Calculated properties

Crystal	Symmetry	System	Theory	Remark	Result	expt.
Ta4Mo3Ir	Pmmm	-	DFT-PBEsol	-	bulk modulus K 261 GPa	-
tetragonal BaMoO4 (barium molybdenum oxide)	I4_1/amd	-	DFT (r2SCAN)	-	formation energy per atom -2.8 eV atom⁻¹	BaMoO4 (I41/a): formation enthalpy = -368.5 kcal/mol (298 K)
RhCu4Al5	C2/m	-	hybrid DFT (HSE06)	-	formation energy per atom -0.4 eV atom⁻¹	-
monoclinic FeGe2SeTe2	C2/m	-	hybrid DFT (HSE06)	doubtful: the cell's symmetry or starting geometry may have kept it from a lower structure	largest on-site spin moment 3.433 μB	-
BaZnGe2O6	R-3	-	DFT-PBEsol	-	formation energy per atom -2.0 eV atom⁻¹	-
D019 SnV3	-	-	WC	-	density of states within about 0.2 eV of the Fermi energy 1.371 states/eV per atom	-
rhombohedral AsGa2In2Sb3	R-3m	-	DFT-PBEsol	-	frequency of the lowest Γ-point optical mode (negative values denote imaginary frequencies) 38.33 1/cm	-
tetragonal Rb2FeF5 (rubidium iron fluoride)	P4/mmm	+1.5% uniaxial strain along [001]	hybrid DFT (HSE06)	-	largest on-site spin moment 4.317 μB; total energy per atom referenced to zero strain 1.072 meV per atom; σ_uniaxial (tensile > 0) 1.262 GPa	unstrained Rb2FeF5 (Pnma): ordered moment = 3.4 μB (for Fe, extrapolated to low temperature, non-collinear, neutron diffraction)
rhombohedral Hg2Mg5Se3Te4	R3m	-	hybrid DFT (HSE06)	-	formation energy per atom -0.9 eV atom⁻¹	-
tetragonal Zr-Mn-Al compound ZrMn2Al5	I4/mmm	-	PET-OMat-S (machine-learned potential)	-	bulk modulus K 110 GPa	-
tetragonal Li2RaSe4Si	I-42m	-	hybrid DFT (HSE06)	-	volume per atom 26 Å3/atom	-
trigonal Ta3WTi2C6 (tantalum tungsten titanium carbide)	P-3m1	-1% uniaxial strain along [11-20]	vdW-DF3-opt1	-	density of states within about 0.4 eV of the Fermi energy 0.329 states/eV per atom; total energy per atom referenced to zero strain 1.666 meV per atom; σ_uniaxial (tensile > 0) -5.074 GPa	-
rhombohedral AsK2PPb2	R3m	-	hybrid DFT (HSE06)	-	computed smallest valence-to-conduction band gap at the same k-point 0.904 eV; directionally averaged hole effective mass (harmonic mean) 0.425 mₑ	-
tetragonal Cr-Co-Cu compound Cr2Co3Cu	P4/mmm	-	OFR2	-	magnetization M 0.2 Bohr magnetons per atom	-
tetragonal Sr3Al2O6 (strontium aluminum oxide)	I4/mmm	+2.4% biaxial strain in the (100) plane	LAK	-	directionally averaged hole effective mass (harmonic mean) 1.129 mₑ	-
NbMoSe4	Amm2	-	rVV10	-	density of states within about 0.4 eV of the Fermi energy 0.439 states/eV per atom; relative energy vs. Pmmn ordering 2.075 meV per atom	-
FeCoB2	Imma	-	DFT-PBEsol	-	formation energy per atom -0.4 eV atom⁻¹	-
CrGeAl2	I4/mmm	at 15 GPa	BEEF-vdW	-	computed bandgap energy 0.0 eV	-
RePt3S8	C2/m	-	rev-vdW-DF2	-	formation energy per atom -0.4 eV atom⁻¹	-
orthorhombic V3B4 (vanadium boride)	Immm	+4.5% shear strain between [001] and [010]	AM05	-	density of states within about 0.2 eV of the Fermi energy 0.412 states/eV per atom	-
Cu3As	Pm-3m	-	hybrid DFT (HSE06)	-	computed smallest valence-to-conduction band gap at the same k-point 1.716 eV	-
β-Mg2O7V2	-	-1.5% biaxial strain in the (001) plane	hybrid DFT (HSE06)	-	computed smallest valence-to-conduction band gap at the same k-point 4.693 eV; total energy per atom referenced to zero strain 2.438 meV per atom; mean in-plane normal stress in the tension-positive convention -2.456 GPa	-
MgAl2O4 spinel	Fd-3m	-1.5% uniaxial strain along [111]	DSH	-	computed smallest valence-to-conduction band gap at the same k-point 9.041 eV; median optical transition energy 16.96 eV	-
rhombohedral Ta-Cr-Ni compound Ta2Cr3Ni	R-3m	-	PET-OMat-S (machine-learned potential)	-	bulk modulus K 217 GPa	-